First-principles data

Pm-3m HoRh(100) on Fd-3m ZrMo2(100) | r2SCAN+rVV10 | W<sub>sep</sub> 4.72 J m⁻² | shortest distance across the interface 2.47 Å | Φ(HoRh) − Φ(ZrMo<sub>2</sub>) 0.587 eV
Fm-3m ErAs (100) on Fd-3m ZrMo<sub>2</sub> (100) | r2SCAN+rVV10 | W<sub>sep</sub> 2.27 J m⁻² | shortest distance across the interface 2.49 Å | Φ(ErAs) − Φ(ZrMo<sub>2</sub>) 0.260 eV
Fm-3m Pd(100) on R-3c Al6Ge5(11-20) | r2SCAN+rVV10 (remark: this method failed a lab check: work of separation) | W<sub>sep</sub> 4.68 J m⁻²
P21/c Ba3P14(010) on Pm-3m RbHgF3(100) | r2SCAN+rVV10 | W<sub>sep</sub> 1.22 J m⁻² | shortest distance across the interface 2.33 Å | interfacial dipole shift 0.521 eV
P-31m CaSb<sub>2</sub>O<sub>6</sub> (10-11) on P4<sub>2</sub>/mnm TiO<sub>2</sub> (101) | r2SCAN+rVV10 | W<sub>sep</sub> 1.26 J m⁻² | shortest distance across the interface 1.87 Å | interfacial dipole shift 0.0344 eV
Re(0001) on Ga2O3(01−12) (corundum structure) | r2SCAN+rVV10 (remark: this method failed a lab check: a work of adhesion's change between two substrates) | W<sub>sep</sub> 1.96 J m⁻² | work of adhesion (capped at twice the metal surface energy) 1.96 J m⁻² | contact angle θ 113 degrees
I4/mmm Ba<sub>2</sub>HfS<sub>4</sub> (001) on Fd-3m Ge (111) | r2SCAN+rVV10 | W<sub>sep</sub> 0.744 J m⁻² | shortest distance across the interface 2.34 Å | interfacial dipole shift -2.13 eV
Fm-3m NiO (100) on Pnma CaZrO<sub>3</sub> (010) | r2SCAN+rVV10 | W<sub>sep</sub> 1.86 J m⁻² | shortest distance across the interface 2.05 Å | interfacial dipole shift -0.0547 eV
R-3m Sb<sub>2</sub>Te<sub>3</sub> (0001) on P6<sub>3</sub>/mmc MoS<sub>2</sub> (0001) | r2SCAN+rVV10 | W<sub>sep</sub> 0.283 J m⁻² | shortest distance across the interface 3.57 Å | interfacial dipole shift -0.149 eV
P-3m1 PtTe<sub>2</sub> (0001) on P-62m SrAs (10-10) | r2SCAN+rVV10 (remark: this method failed a lab check: work of separation) | W<sub>sep</sub> 0.786 J m⁻²
Pm-3m RuAl (100) on Fm-3m TbAs (100) | r2SCAN+rVV10 | W<sub>sep</sub> 4.19 J m⁻² | shortest distance across the interface 2.54 Å | Φ(RuAl) − Φ(TbAs) 0.638 eV
Pnnm CaBr<sub>2</sub> (100) on I4<sub>1</sub>/amd HfSiO<sub>4</sub> (101), fit 2 | r2SCAN+rVV10 | W<sub>sep</sub> 1.22 J m⁻² | shortest distance across the interface 2.35 Å | interfacial dipole shift 3.25 eV
Fd-3m Si(110) on R-3m B6P(01-12) | r2SCAN+rVV10 | W<sub>sep</sub> 3.36 J m⁻² | shortest distance across the interface 1.99 Å | interfacial dipole shift 0.464 eV
P213 ZrOS(110) on F-43m GaAs(110) | r2SCAN+rVV10 | W<sub>sep</sub> 1.22 J m⁻² | shortest distance across the interface 2.42 Å | interfacial dipole shift -0.164 eV
I4/mmm Bi<sub>2</sub>O<sub>2</sub>Te (103) on R-3 Ba<sub>2</sub>BiSbO<sub>6</sub> (11-20) | r2SCAN+rVV10 | W<sub>sep</sub> 0.778 J m⁻² | shortest distance across the interface 2.28 Å | interfacial dipole shift 0.688 eV
P6<sub>3</sub>/mmc Tb (0001) on P6/mmm ZrB<sub>2</sub> (0001), fit 2 | r2SCAN+rVV10 | W<sub>sep</sub> 5.25 J m⁻² | shortest distance across the interface 2.64 Å | Φ(Tb) − Φ(ZrB<sub>2</sub>) -2.84 eV